First-principles data

Y2SSe2 (space group R3m) (on the lattice of Bi2SSe2) was studied in DD-RSH-CAM, where its calculated VBM–CBM gap equals 3.24 eV.
Within DFT-PBEsol, CrRh (space group R-3m, #166) (remark: not the ground state; doubtful) is found to have an incompressibility of 287 GPa.
Within SCAN0, ordered BaCl1.5Br0.5 (space group P-3m1, #164) is found to have a calculated direct gap E_g,dir of 5.974 eV.
Within DFT-r2SCAN, cubic titanium trialuminide (uniaxial [110] strain of -2%) is found to have a ρ of 3.503 g/cm^3, a mean nearest-neighbour (NN) spacing of 2.740 Å, a d_min(Al–first shell) of 2.740 Å, a maximum distance from Al to its first-shell neighbors of 2.804 Å and an average strain perpendicular to the loading direction of 0.413 %. As measured, unstrained TiAl3 (I4/mmm) has a density of 3.35 g/cm³.
orpiment (arsenic trisulfide) (space group P2_1/c, #14) was studied in DFT (LDA), where its electron effective mass equals 0.94 m₀.
Within DFT-HSE06, Ba5SnS6 (space group C2/m, #12) ((100)-plane biaxial strain: -1.5%) is found to have a calculated direct gap E_g,dir of 2.772 eV, an energy difference ΔE with respect to the unstrained lattice of 3.433 meV atom⁻¹ and a mean in-plane stress (negative in compression) of -1.123 GPa.
Within DFT-HSE06, Pb2In2S3Po2 (space group P-3m1, #164) ((0001)-plane biaxial strain: +2.4%) is found to have a calculated direct gap E_g,dir of 0.425 eV.
Within DFT-PBEsol, LiZnCdGaSe4 (space group I-4, #82) ((110)-plane biaxial strain: +2.25%) is found to have an electron effective mass of 0.13 m₀.
Ni3Fe3Cu2 (space group Cmmm) was studied in DFT (LDA), where its net magnetic moment μ equals 1.21 Bohr magnetons per atom.
Mg2Be3Se4Te (space group Imm2, #44) was studied in MACE-MPA-0 (machine-learned potential), where its G_Hill equals 26.94 GPa, its aggregate Young's modulus Y (VRH) equals 70.61 GPa, its ν (Hill average) equals 0.310, its longitudinal wave speed c_L in a polycrystal equals 5.010 km s⁻¹, its shear sound speed (polycrystalline) equals 2.626 km s⁻¹ and its Debye temperature derived from elastic moduli equals 311.8 K.
Within WC, PrRhNiPbSb (space group P4/nmm, #129) is found to have a net magnetic moment μ of 0.44 Bohr magnetons per atom.
Within MACE-MPA-0 (machine-learned potential), MnRuRhGe (space group F-43m) (-2% biaxial strain in the (001) plane) is found to have an energy difference ΔE with respect to the unstrained lattice of 7.988 meV atom⁻¹ and a mean in-plane stress (negative in compression) of -4.314 GPa.
Within GW (G₀W₀@PBEsol), MgZn5S6 (space group C222) is found to have a calculated VBM–CBM gap of 3.42 eV.
Pt3Ag5 (space group R-3m, #166) was studied in DFT-PBEsol, where its heat of formation equals -0.02 eV/atom.
Within r²SCAN+rVV10, Nb2Se5 (space group Pmmn) is found to have an electron effective mass of 0.51 m₀.
Within OFR2, ZrPt5Co2 (space group I4/mmm, #139) (ferromagnetic order) (remark: doubtful: it includes the strain energy of another functional's geometry) is found to have a heat of formation of -0.52 eV/atom.
RbSbV2O6 (space group I-42m, #121) was studied in DFT-PBEsol, where its density of states N(E) averaged over approximately E_F ± 0.2 eV equals 0.421 states/eV per atom, its electron spin polarization in an energy window around E_F equals -1.39 % and its max. atomic spin moment m_s equals 0.246 Bohr magnetons.
C14H14N4O4 (space group P-1, #2) was studied in HSE06+D3(BJ) (remark: doubtful), where its electron effective mass equals 3.06 m₀.
Li2Bi2ZrO4Se2 (space group I4/mmm, #139) was studied in LDA+U, where its electron effective mass equals 0.24 m₀.
Mn2Hf3Si4 (space group C2/m, #12) ((001)-plane biaxial strain: +2.25%) was studied in OFR2, where its density of states N(E) averaged over approximately E_F ± 0.2 eV equals 0.544 states/eV per atom.
A15 V3Pd (+1.5% [111] uniaxial strain, lateral dimensions fixed) was studied in mBEEF, where its density of states N(E) averaged over approximately E_F ± 0.2 eV equals 1.501 states/eV per atom.
Within DFT-HSE06, Au7Al (space group Fm-3m, #225) is found to have a cell volume per atom of 17.3 Å³ per atom.
Within DFT-r2SCAN, Al5PAs2Sb2 (space group I-4m2, #119) is found to have a harmonic mean of the directional hole effective masses of 0.251 m₀, a G_Hill of 40.26 GPa, an aggregate Young's modulus Y (VRH) of 101.1 GPa, an elastic stiffness c11 of 131.0 GPa and an elastic stiffness c12 of 26.17 GPa.
VZnCd2Sn3 (space group C2/m, #12) was studied in SevenNet-l3i5 (machine-learned potential) (remark: not the ground state; doubtful: it relaxed to a cell whose proportions differ from the given one's by over 8%), where its cell volume per atom equals 23.2 Å³ per atom.